Formula	Space group	Case	Theory	Remark	Result
Cu	Fm-3m	Sc on Cu's site at the 1/2⟨110⟩ 60° dislocation, Burgers vector 1/2⟨110⟩, line along ⟨110⟩, glide plane (111), one defect per 7.6 Å of line	DFT-PBEsol	-	nearest-neighbor distance of Sc in the bulk 2.56 angstrom; q_Löwdin(Sc), bulk -0.18 e
an O vacancy near the interface of SiO2 on the polar faces of 4H-SiC	-	3.5 Å into the amorphous SiO2 from interface 1, the Si face, (0001), of 4H-SiC against SiO2, total charge 0, reaction: Si-Si + HF → Si-F + H-Si	HISS	one path at one site in one model; only one step of a longer route, starting from an intermediate; not checked against measurements	barrier for the forward reaction 0.87 eV; activation energy of the reverse reaction 3.75 eV; reaction energy -2.88 eV
H₃PO₄-induced splitting of MoO₂(OH)-OMoO₂OH (MoO₃ model cluster) at its Mo–O bond under aqueous conditions	-	3 added explicit waters, c(etchant) = 1 mol/L, via initial addition of the new group to the metal	PBE0-D3(BJ)/SMD//B3LYP-D4	this method missed its lab check; the metal has fewer neighbors than in many solids, so may react far more easily than its film; the metal may hold too few waters; ωB97M-V's barriers on metals are below measured ones; forms with a further bridge, which can be much lower, were left out	Gibbs free energy of activation ΔG‡ at 25 °C for the greatest climb from the reactants or any previously reached minimum 36.0 kJ/mol; log10(k_Eyring/s⁻¹) per bond at 25 °C with 1 mol/L etchant 6.5
amorphous In-Ga-Zn oxide (In:Ga:Zn = 2:1:1)	-	O atom (bonded to 1 In, 2 Ga and 1 Zn; 2.76 Å from the defect) at an O vacancy holding one H (charge -1; as H on metal; the missing O was bonded to 2 In and 1 Ga; nearest metals In at 2.0 Å, In at 2.1 Å, Ga at 2.1 Å, Zn at 2.7 Å and Zn at 3.2 Å)	DFT-r2SCAN	not checked against measurements; a learned potential made the glass; it may ionize in a larger cell; metals trap two of the electrons, and in HSE06 such forms are almost never as stable as charge +1; without the cell's charged background, about 0.2 eV higher per unit of positive charge; with the core hole its sign may differ	initial-state contribution to the O 1s binding energy shift from the average over O atoms in the defect-free film 0.79 eV; ΔEB(O 1s, initial state) with respect to the same site in the defect-free cell 0.10 eV